DFT results

heavily arsenic-doped 4H-SiC (P6_3mc) with 0.781% carbon-site substitution (3.8×10²⁰ cm⁻³), charge-neutral periodic doping, hexagonal site bonded to 4 silicon atoms, cell fixed to the undoped r2SCAN lattice, dopant site symmetry 3m, no spin-orbit interaction; LAK on r2SCAN geometries (remark: the same calculation in HSE06 missed its lab check; another form is close in energy, and other methods may prefer it); calculated change in the band gap (undoped host with as many electrons in jellium): -0.009 eV; optical effective mass (undoped host with as many electrons in jellium): 0.421 m_e; unscreened plasma energy (undoped host with as many electrons in jellium): 1.11 eV
In2O3 (Ia-3) with Zr on 3.12% of the In sites (9.5×10²⁰ cm⁻³), periodic array of neutral dopants, site beside 6 O, at the undoped r2SCAN lattice, site symmetry 2, no spin-orbit coupling; r2SCAN meta-GGA (remark: the same calculation in HSE06 missed its lab check; another form is close in energy, and other methods may prefer it); calculated change in the band gap (undoped host with as many electrons in jellium): -0.020 eV; rise of the absorption edge (undoped host with as many electrons in jellium): 1.206 eV; optical effective mass (undoped host with as many electrons in jellium): 0.388 m_e; unscreened plasma energy (undoped host with as many electrons in jellium): 1.84 eV
SnO2:Ta (P42/mnm, 4.17% of the Sn sublattice, [Ta] = 1.1×10²¹ cm⁻³), non-SOC calculation, ordered array of neutral impurities, host at its undoped r2SCAN lattice constants; r2SCAN meta-GGA (remark: the same calculation in HSE06 missed its lab check); calculated change in the band gap (undoped host with as many electrons in jellium): -0.007 eV; rise of the absorption edge (undoped host with as many electrons in jellium): 1.483 eV; optical effective mass (undoped host with as many electrons in jellium): 0.405 m_e; unscreened plasma energy (undoped host with as many electrons in jellium): 1.98 eV
GaAs (F-43m) with Si on 6.25% of the As sites (1.4×10²¹ cm⁻³), periodic array of neutral dopants, at the undoped r2SCAN lattice, no spin-orbit coupling; r2SCAN meta-GGA (remark: the same calculation in HSE06 missed its lab check); calculated change in the band gap (undoped host with as many holes in jellium): 0.012 eV; rise of the absorption edge (undoped host with as many holes in jellium): 0.650 eV; optical effective mass (undoped host with as many holes in jellium): 0.439 m_e; unscreened plasma energy (undoped host with as many holes in jellium): 2.08 eV
Ge-doped GaN (P63mc, 1.39% of Ga sites substituted, 6.1×10²⁰ cm⁻³), non-SOC calculation, ordered array of neutral impurities, host at its undoped r2SCAN lattice constants; r2SCAN meta-GGA (remark: the same calculation in HSE06 missed its lab check); calculated change in the band gap (undoped host with as many electrons in jellium): -0.012 eV; rise of the absorption edge (undoped host with as many electrons in jellium): 1.079 eV; optical effective mass (undoped host with as many electrons in jellium): 0.370 m_e; unscreened plasma energy (undoped host with as many electrons in jellium): 1.51 eV
InP (space group F-43m) doped with 6.1×10²⁰ cm⁻³ Si occupying 3.12% of the In sublattice, without spin-orbit coupling, r2SCAN+rVV10 cell size and shape kept as before doping, periodically spaced neutral dopants; LAK on r2SCAN geometries (remark: the same calculation in HSE06 missed its lab check); calculated change in the band gap (undoped host with as many electrons in jellium): -0.005 eV
F-substituted ZnO (P63mc, O-site dopant fraction 2.78%, dopant concentration 1.2×10²¹ cm⁻³), non-SOC calculation, ordered array of neutral impurities, host at its undoped r2SCAN lattice constants; LAK on r2SCAN geometries (remark: the same calculation in HSE06 missed its lab check); calculated change in the band gap (undoped host with as many electrons in jellium): -0.009 eV; rise of the absorption edge (undoped host with as many electrons in jellium): 1.313 eV; optical effective mass (undoped host with as many electrons in jellium): 0.469 m_e; unscreened plasma energy (undoped host with as many electrons in jellium): 1.86 eV
tungsten-doped In2O3 (Ia-3) with [W_In] = 1.9×10²¹ cm⁻³ (6.25% of that sublattice), neutral dopants periodically arranged on sites of symmetry 2 with 6-fold oxygen coordination, undoped lattice constants from r2SCAN, SOC omitted; TASK on r2SCAN geometries (remark: the same calculation in HSE06 missed its lab check; another form is close in energy, and other methods may prefer it); calculated change in the band gap (undoped host with as many electrons in jellium): -0.098 eV; rise of the absorption edge (undoped host with as many electrons in jellium): 1.543 eV; optical effective mass (undoped host with as many electrons in jellium): 0.458 m_e; unscreened plasma energy (undoped host with as many electrons in jellium): 2.40 eV
GaAs (F-43m) with C on 3.7% of the As sites (8.1×10²⁰ cm⁻³), periodic array of neutral dopants, at the undoped r2SCAN lattice, no spin-orbit coupling; TASK on r2SCAN geometries (remark: the same calculation in HSE06 missed its lab check); calculated change in the band gap (undoped host with as many holes in jellium): 0.009 eV; rise of the absorption edge (undoped host with as many holes in jellium): 0.473 eV; optical effective mass (undoped host with as many holes in jellium): 0.406 m_e; unscreened plasma energy (undoped host with as many holes in jellium): 1.66 eV
β-Ga2O3 (space group C2/m) doped with 3.2×10²¹ cm⁻³ F (5.56% substitution on the O sublattice), neutral dopant in a periodic supercell, site coordinated by 3 Ga (1 tetrahedral), undoped r2SCAN lattice parameters, Cs site symmetry, without SOC; HSE06 on r2SCAN geometries (remark: this method missed its lab check; another form is close in energy, and other methods may prefer it); calculated change in the band gap (undoped host with as many electrons in jellium): -0.297 eV; rise of the absorption edge (undoped host with as many electrons in jellium): 1.768 eV; optical effective mass (undoped host with as many electrons in jellium): 0.539 m_e; unscreened plasma energy (undoped host with as many electrons in jellium): 2.85 eV
Hf-doped ZnO (P63mc, 2.08% of Zn sites substituted, 8.8×10²⁰ cm⁻³), non-SOC calculation, ordered array of neutral impurities, host at its undoped r2SCAN lattice constants; HSE06 on r2SCAN geometries (remark: this method missed its lab check); calculated change in the band gap (undoped host with as many electrons in jellium): -0.192 eV; rise of the absorption edge (undoped host with as many electrons in jellium): 1.503 eV; optical effective mass (undoped host with as many electrons in jellium): 0.479 m_e; unscreened plasma energy (undoped host with as many electrons in jellium): 2.25 eV
Ge-substituted InP (F-43m, P-site dopant fraction 6.25%, dopant concentration 1.2×10²¹ cm⁻³), without spin-orbit coupling, r2SCAN+rVV10 cell size and shape kept as before doping, periodically spaced neutral dopants; HSE06 on r2SCAN geometries (remark: this method missed its lab check); calculated change in the band gap (undoped host with as many holes in jellium): -0.009 eV; rise of the absorption edge (undoped host with as many holes in jellium): 0.531 eV; optical effective mass (undoped host with as many holes in jellium): 0.523 m_e; unscreened plasma energy (undoped host with as many holes in jellium): 1.80 eV